Computed values

r²SCAN predicts that ferroelastic tripotassium sodium diselenate has an enthalpy of formation of -1.54 eV per atom.

r2SCAN+rVV10 gives LaSc3Te6 [P21/m] an enthalpy of formation of -1.53 eV per atom.

r²SCAN gives Yb5Si3C [P63/mcm] an enthalpy of formation of -0.48 eV per atom.

r²SCAN predicts that Pu2Ni4GaSi3 [P-4m2] has an enthalpy of formation of -0.68 eV per atom.

r²SCAN predicts that Sc8Cu2Au [C2/m] has an enthalpy of formation of -0.19 eV per atom.

r²SCAN gives RhPdZn4 [C2/m] an enthalpy of formation of -0.39 eV per atom.

r²SCAN predicts that BaMg5Au3 [Cmcm] has an enthalpy of formation of -0.54 eV per atom.

r²SCAN predicts that ThCr2Si2-type YIr2Si2 has an enthalpy of formation of -1.18 eV per atom.

r²SCAN gives MnPt5Sn [P4/mmm] an enthalpy of formation of -0.46 eV per atom.

r²SCAN predicts that LiOsWO6 [P42nm] has an enthalpy of formation of -1.84 eV per atom.

r²SCAN gives NdGa6 [P4/nbm] an enthalpy of formation of -0.39 eV per atom.

r²SCAN gives barium calcium tungsten oxide (Ba2CaWO6) [R-3] an enthalpy of formation of -3.07 eV per atom.

r²SCAN predicts that Mg6IrAg3 [P21/m] has an enthalpy of formation of -0.22 eV per atom.

r²SCAN gives InGa14Bi [Amm2] an enthalpy of formation of 0.13 eV per atom.

r²SCAN gives NbPd3Pt4 [I4/mmm] an enthalpy of formation of -0.40 eV per atom.

r²SCAN predicts that AcCuZr2N4 [Cmcm] has an enthalpy of formation of -1.42 eV per atom.

r²SCAN gives La12Co6Ga [Im-3] an enthalpy of formation of -0.06 eV per atom.

r²SCAN gives MgHgPtO4 [Imma] an enthalpy of formation of -1.26 eV per atom.

r²SCAN gives Cu2Au8Zn3 [Cmmm] an enthalpy of formation of -0.06 eV per atom.

r²SCAN gives Zn4V2O9 [P-3c1] an enthalpy of formation of -2.02 eV per atom.

r²SCAN gives VFe6Sn [P4/mmm] an enthalpy of formation of 0.01 eV per atom.

r²SCAN gives Sr2ScPt4Ge3 [P-4m2] an enthalpy of formation of -0.95 eV per atom.

r²SCAN gives Hf2Ni3CuIn2 [P3m1] an enthalpy of formation of -0.36 eV per atom.

r2SCAN+U gives Ca2CoTe4O10Cl2 [P-1] an enthalpy of formation of -1.76 eV per atom.

r2SCAN+rVV10 predicts that RbBeP [Pnma] has an enthalpy of formation of -0.59 eV per atom.

r²SCAN gives Sr5Cu2In [I4/mcm] an enthalpy of formation of -0.17 eV per atom.

r²SCAN predicts that Ba3Sr6In [P21/m] has an enthalpy of formation of -0.07 eV per atom.

r2SCAN+rVV10 gives CoPd5Se12 [C2/m] an enthalpy of formation of -0.31 eV per atom.

r²SCAN predicts that Ti3FeRh2Al3 [P-62m] has an enthalpy of formation of -0.66 eV per atom.

r²SCAN predicts that KLiMgS2 [I-4m2] has an enthalpy of formation of -1.56 eV per atom.

r2SCAN+rVV10 gives Cs3InPu2Br9 [C2/m] an enthalpy of formation of -1.80 eV per atom.

r2SCAN+rVV10 gives NaAgSr2Cl6 [R3] an enthalpy of formation of -2.26 eV per atom.